r2SCAN on HSE06 geometries gives C on the O site complexed with a vacant O site (C_{O}–Va_{O}) in monoclinic zirconium oxide (charge -1, spin 1/2, on the O site with 4 Zr at a mean 2.21 Å and the O site with 3 Zr at a mean 2.09 Å, about C1 symmetry, nucleus: Zr with 6 O at 2.04 to 2.28 Å, with the most spin) (remark: not checked against measurements) an e²qQ/h (⁹¹Zr) of -51.4 MHz.